Simulation summary

## OCH₃ on the hydroxylated (0001) face of alpha-phase Al₂O₃ bearing 15.3 bridging OH nm⁻², coverage 0.73 per nm², intact
r2SCAN+rVV10 results
slab deformation energy: 0.09 eV
energy cost of distorting the adsorbate from its free geometry to its adsorbed geometry: 0.03 eV
interaction energy of adsorbate and substrate frozen in their adsorbed geometries: -0.64 eV
adsorption energy contribution from nonlocal vdW correlation: -0.15 eV
zero-point vibrational energy difference upon adsorption: 0.05 eV
highest harmonic wavenumber of the adsorbate: 2978 cm^-1

## bare TiN(100) versus amorphous SiO₂ with 4.1 OH per nm², initial uptake of MoCl5 after the inhibitor pyridine (100 Pa; a full layer wherever it stays), precursor at 10 Pa
transition-state theory on rev-vdW-DF2//r2SCAN+rVV10 (no better than guessing on published processes) results
remark: this method missed its lab check on sticking probabilities; first steps on ideal surfaces, not a film's selectivity; one patch of a glass that a learned potential made; the limits are for a further step that takes 1 s or no time; the slab has a lower form; this approach missed its lab check on selectivity; uptake on SiO2 may be too low; uptake on TiN(100) may be too high
log₁₀ of uptake rate on TiN(100) over SiO₂ (lower limit, 400 °C): -3.1
upper-bound log10 uptake-rate ratio TiN(100)/SiO₂ at 400 °C: 2.5

## reaction Ru(C2H5)Cp(CO)2* + H* → RuCp(CO)2* + C2H6* on Ru(10-15)
rev-vdW-DF2 results
remark: this method missed its lab check; a much lower path may exist
ΔE‡ from the separately adsorbed reactants: 2.14 eV

## the reaction SiH2Cl* → SiH2* + Cl* on Si/Ti-terminated C54-TiSi2(131) (axes a < b < c)
harmonic transition-state theory on optB88-vdW//rev-vdW-DF2 results
remark: the same calculation in rev-vdW-DF2 missed its lab check on barriers
log10 k_fwd (s⁻¹) at 200 °C: 12.8
log10 k_fwd (s⁻¹) at 300 °C: 12.8
log10 k_fwd (s⁻¹) at 400 °C: 12.9
log10 of the backward rate constant in site⁻¹ s⁻¹ at 300 °C and unit coverages: 3.8

## (110) surface of niobium carrying 0.8 F per nm² on the terrace, etch step *Nb + *F → NbF(g) (the Nb is an adatom, and takes F from the terrace), 1.23 nm² cell
RPBE//r2SCAN+rVV10 results
remark: not checked against measurements
reaction energy to the adsorbed product in its most stable configuration found: 0.05 eV

## gas-phase dissociative electron attachment e⁻ + BMe3(PH3) → BMe2(PH3) + CH3⁻
ωB97M-V//ωB97X-D3(BJ) results
remark: not checked against measurements
thermodynamic threshold energy at 0 K: 3.55 eV

## zinc-blende SiGe, Ni-for-Si substitution, an ordered alloy, net spin 2 μB at charge 0 and 1 μB at charge -1
DD-r2SCAN results
remark: the same atoms are lower as another defect; the spin is unsure
mass-weighted displacement ΔQ between charge states 0 and -1: 2.82 amu^½ Å
largest single-atom relaxation between charge states 0 and -1: 0.19 Å

## gas-phase reaction SrEt2 → SrEt + Et
a collision-limit estimate on CCSD(T)//PBE0-D3(BJ) results
remark: not checked against measurements
log10 of an upper bound on the high-pressure rate constant in s⁻¹ at 200 °C: -0.8
log10 of an upper bound on the high-pressure rate constant in s⁻¹ at 300 °C: 2.6
log10 of an upper bound on the high-pressure rate constant in s⁻¹ at 400 °C: 5.0

## gas-phase dissociation GaMe3(SMe2) → GaMe3 + Me2S
B2GP-PLYP-D3(BJ)//ωB97X-D3(BJ) results
remark: not checked against measurements
dissociation energy at 0 K: 0.61 eV

## molybdenum (Mo) (Im3̄m, cubic), under a constant hydrostatic pressure of 4 GPa, in shear on (112) along [-1-11], other stresses relaxed, stress and strain counted from the hydrostatic state
DFT-r2SCAN results
volume strain εV under 1.4% applied shear strain: 0.0 %
volume strain εV under 3.5% applied shear strain: 0.1 %
volume strain εV under 7% applied shear strain: 0.2 %
volume strain εV under 10.5% applied shear strain: 0.4 %
volume strain εV under 14% applied shear strain: 0.7 %
volume strain εV under 17.5% applied shear strain: 1.0 %

## Σ5 (210) symmetric tilt grain boundary about the [001] axis in L12 Al₃Sc, with Ag substituting for Sc, 0.89 solute atoms per nm²
RPBE results
remark: not checked against measurements
segregation energy at the most favorable site relative to the corresponding bulk Al₃Sc site, negative if segregating: -0.90 eV

## gaseous FeI(CO)4⁻, singlet, anion of: tetracarbonyliodoiron
ωB97X-D3(BJ) results
maximum bond angle θ(C-Fe-I): 180 deg

## gas-phase reaction MoOCl4 + Si(CH3)(OSiH3)3 → MoO(CH3)Cl3 + SiCl(OSiH3)3, second reactant: a molecular model of a methyl; surface modeled: a low-k organosilicate
PW6B95-D3(BJ)//ωB97X-D3(BJ) results
remark: not checked against measurements
ΔHr(T = 298 K): 1.7 kJ/mol

## amorphous SiO2 with 4.1 OH per nm², reaction AsH3 → AsH2* + H* (with the H going to the surface's O, opening one of the surface's Si-O bonds), 1.45 nm² cell
optB88-vdW//r2SCAN+rVV10 results
remark: r2SCAN+rVV10 missed its lab check on barriers; one patch of a glass that a learned potential made; the slab has a lower form
barrier height measured from the adsorbed state: 2.26 eV
ΔE‡ relative to the separated reactants: 1.76 eV

## isolated Ni⁰–La⁰ atom pair, lowest electronic state found, spin-unrestricted
scalar-relativistic CCSD(T) results
remark: unlike r2SCAN's
excess of α over β electrons at an interatomic distance of 0.6 Å: 1

## klockmannite copper(II) selenide (P6₃/mmc, hexagonal), r2SCAN structure
DFT-PBEsol results
G/A (ballistic) across (0001): 0.145 ×10¹⁵ S/m²
G/A (ballistic) across (101̄0): 0.371 ×10¹⁵ S/m²
G/A (ballistic) across (112̄0): 0.377 ×10¹⁵ S/m²
G/A (ballistic) across (101̄1): 0.364 ×10¹⁵ S/m²